Computed values

Within optB86b-vdW, MgHfZrIn3 [I4/mmm, tetragonal] (remark: doubtful: it includes the strain energy of another functional's geometry) is found to have a mixing energy relative to MgHf2In3 and MgZr2In3 in the P4/mmm structure of -0.390 meV atom⁻¹.
Within optB86b-vdW, Mg2Hf3ZrIn6 [I4mm, tetragonal] (remark: doubtful: it includes the strain energy of another functional's geometry) is found to have a mixing energy relative to MgHf2In3 and MgZr2In3 in the P4/mmm structure of -0.199 meV atom⁻¹.